Simulation summary

[r²SCAN] monoclinic KYAs2O7 in C2, No. 5: E_form = -2.15 eV per atom
[r²SCAN] tetragonal Ti2Co2PdAl5 in P4/mbm, No. 127: titanium electric field gradient (Vzz) = -6.73 ×10²¹ V/m², electric field gradient asymmetry η at the titanium nucleus = 0.20, magnitude of CQ(Ti) = 40.2 MHz, highest Ti NQR frequency = 8.57 MHz, cobalt electric field gradient (Vzz) = 4.30 ×10²¹ V/m², electric field gradient asymmetry η at the cobalt nucleus = 0.65
[r2SCAN+U] orthorhombic cobalt chromate in Pnma, No. 62: mean Bader atomic volume of cobalt = 9.3 Å³, mean Bader atomic volume of chromium = 7.0 Å³, mean Bader atomic volume of oxygen = 14.6 Å³
[r²SCAN] BaCuIrO6 in C2: magnitude of CQ(Cu) = 82.1 MHz, highest Cu NQR frequency = 41.1 MHz
[r2SCAN+rVV10] monoclinic Nb2PtSe2S4 in C2/m, No. 12: modulus of rigidity = 25.8 GPa, modulus of elasticity in tension = 64.9 GPa, Poisson's ratio (μ) = 0.26, density = 6.06 g cm⁻³, modulus of hydrostatic compression = 34.5 GPa, universal elastic anisotropy index = 3.5
[r²SCAN] orthorhombic Ca4AuGe3 in Pmm2, No. 25: volume-normalised absorption cross-section of a small spherical particle in water over 400–700 nm = 16 μm²/μm³, volume-normalised absorption cross-section of a small spherical particle in water over 700–1350 nm = 7.3 μm²/μm³
[r²SCAN] tetragonal Ta2MoFe in P4/mmm, No. 123: Fe spin moment magnitude (with SOC) = 1.50 μ_B
[r²SCAN] Sr2Pd2Au15 in R-3m: theoretical band gap with SOC = 0.00 eV